the aqueous ZrF₃-OZr(OH)₃ + HF reaction (Zr–O cleavage, ZrO₂ cluster model) (3 additional explicit water molecules, 1 M etchant, pathway in which the metal first binds the incoming group) was studied in PBE0-D3(BJ)/SMD//B3LYP-D4 (remark: this method missed its lab check; includes the metal's uptake of water; the metal may hold too few waters; forms with a further bridge, which can be much lower, were left out), where its relative Gibbs energy of the post-reaction complex (25 °C, separated reactants as zero) equals -86.1 kJ/mol.